Calculations on AlAs2In3Sb2 (space group C2, #5) (at 2 GPa) with PBEsol yield a volume of 28.7 A^3/atom.
Calculations on BaMgHfSe4 (space group P4/nbm) with PBEsol yield a volume of 30.9 A^3/atom.
Calculations on Mg3N6Nb2Ta (space group C2/m, #12) with PET-OMat-S (machine-learned potential) yield a compression modulus of 207 GPa.
With SCAN+rVV10, we obtain for Lu4O4S3 (space group Amm2, #38) a volume of 15.6 A^3/atom.